Simulation summary

CsTa13GaBi4 (space group Pmmm, No. 47) was studied in DFT (r2SCAN), where its E_f equals -0.05 eV atom⁻¹.
Within DFT (PBEsol), Pd13Be11Ga2 (space group Cmmm, No. 65) is found to have an E_f of -0.61 eV atom⁻¹.